First-principles data

amorphous InGaZnO4 of low density (5.24 g/cm³), O atom (bonded to 2 In and 1 Ga at 1.81 to 2.16 Å), defect-free, quenched sample 2 by r²SCAN (remark: such values missed their lab check; a learned potential made the glass) => nuclear quadrupole coupling constant C_Q of ¹⁷O 4.87 MHz, electric field gradient asymmetry parameter 0.17
amorphous In-Ga-Zn-O (In:Ga:Zn = 1:1:4), O atom (bonded to 4 Zn; 3.90 Å from the defect) at interstitial H (charge -1; as H on metal; nearest metals Zn at 1.7 Å, Zn at 1.7 Å, In at 2.8 Å, Ga at 3.0 Å and Zn at 3.4 Å) by r²SCAN (remark: such values missed their lab check; a learned potential made the glass; usually not the lowest form at this charge; the sign means little, as η is near 1) => nuclear quadrupole coupling constant C_Q of ¹⁷O 3.45 MHz, electric field gradient asymmetry parameter 0.93
amorphous In-Ga-Zn-O (In:Ga:Zn = 1:4:1), O atom (bonded to 3 Ga; 2.75 Å from the defect) at an O vacancy (charge +2; the missing O was bonded to 1 In and 2 Ga; nearest metals Ga at 2.1 Å, Ga at 2.3 Å, Ga at 2.5 Å, In at 2.9 Å and Ga at 2.9 Å) by LAK on r2SCAN geometries (remark: such values missed their lab check; a learned potential made the glass) => nuclear quadrupole coupling constant C_Q of ¹⁷O 5.46 MHz
amorphous In-Ga-Zn oxide (In:Ga:Zn = 4:2:3), O atom (bonded to 1 In, 1 Ga and 2 Zn; 2.70 Å from the defect) at interstitial H (charge -1; as H on metal; nearest metals In at 1.8 Å, In at 2.2 Å, Zn at 2.4 Å, In at 2.5 Å and In at 3.1 Å) by LAK on r2SCAN geometries (remark: such values missed their lab check; a learned potential made the glass; usually not the lowest form at this charge) => nuclear quadrupole coupling constant C_Q of ¹⁷O -2.03 MHz
a-Ga-Zn-O (cation ratio Ga:Zn = 5:1), O atom (bonded to 4 Ga at 1.90 to 2.17 Å), defect-free, quenched sample 1 by r²SCAN (remark: such values missed their lab check; a learned potential made the glass) => nuclear quadrupole coupling constant C_Q of ¹⁷O 2.70 MHz, electric field gradient asymmetry parameter 0.72
amorphous In-Ga-Zn oxide (In:Ga:Zn = 1:1:2), O atom (bonded to 2 In and 2 Zn; 3.20 Å from the defect) at interstitial H (charge +1; as a hydroxyl; nearest metals Zn at 2.5 Å, Zn at 2.6 Å, Zn at 2.6 Å, Zn at 2.9 Å and Zn at 3.0 Å) by r²SCAN (remark: such values missed their lab check; a learned potential made the glass; includes a lasting rearrangement of the glass) => nuclear quadrupole coupling constant C_Q of ¹⁷O 2.36 MHz, electric field gradient asymmetry parameter 0.46
amorphous In-Ga-Zn oxide (In:Ga:Zn = 4:1:1), O atom (bonded to 2 In and 1 Ga at 1.84 to 2.32 Å), defect-free, quenched sample 4 by r2SCAN with semicore states (remark: such values missed their lab check; a learned potential made the glass; the sign means little, as η is near 1) => nuclear quadrupole coupling constant C_Q of ¹⁷O 3.27 MHz
a-In-Zn-O (cation ratio In:Zn = 5:1), O atom (bonded to 5 In; 3.96 Å from the defect) at interstitial H (charge +1; as a hydroxyl; nearest metals In at 2.6 Å, In at 2.7 Å, In at 2.7 Å, In at 2.8 Å and In at 3.0 Å) by HSE06 on r2SCAN geometries (remark: such values missed their lab check; a learned potential made the glass) => nuclear quadrupole coupling constant C_Q of ¹⁷O -2.02 MHz
amorphous In-Ga-Zn-O (In:Ga:Zn = 2:2:1), O atom (bonded to 1 In, 1 Ga and 1 Zn; 3.74 Å from the defect) at interstitial H (charge -1; as a hydroxyl; nearest metals Ga at 2.3 Å, In at 2.7 Å, Ga at 2.9 Å, In at 2.9 Å and Ga at 2.9 Å) by HSE06 on r2SCAN geometries (remark: such values missed their lab check; a learned potential made the glass; metals trap two of the electrons, and in HSE06 such forms are almost never as stable as charge +1) => nuclear quadrupole coupling constant C_Q of ¹⁷O 5.52 MHz
amorphous In-Ga-Zn-O (In:Ga:Zn = 5:1:3), O atom (bonded to 2 In, 1 Ga and 1 Zn at 1.90 to 2.35 Å), defect-free, quenched sample 4 by HSE06 on r2SCAN geometries (remark: such values missed their lab check; a learned potential made the glass) => nuclear quadrupole coupling constant C_Q of ¹⁷O 2.74 MHz
amorphous In-Zn oxide (In:Zn = 1:3), O atom (bonded to 2 In and 2 Zn; 2.63 Å from the defect) at an O vacancy holding one H (charge +1; as H on metal; the missing O was bonded to 1 In and 3 Zn; nearest metals Zn at 1.9 Å, In at 2.1 Å, Zn at 2.3 Å, Zn at 2.8 Å and Zn at 3.2 Å) by HSE06 on r2SCAN geometries (remark: such values missed their lab check; a learned potential made the glass) => nuclear quadrupole coupling constant C_Q of ¹⁷O -2.09 MHz
a-In-Ga-O (cation ratio In:Ga = 2:1), O atom (bonded to 4 In; 3.26 Å from the defect) (the lower in coupling of 2 such) at interstitial H (charge +1; as a hydroxyl; nearest metals In at 2.4 Å, In at 2.6 Å, In at 2.7 Å, In at 2.7 Å and Ga at 2.9 Å) by r²SCAN (remark: such values missed their lab check; a learned potential made the glass) => nuclear quadrupole coupling constant C_Q of ¹⁷O -2.13 MHz, electric field gradient asymmetry parameter 0.15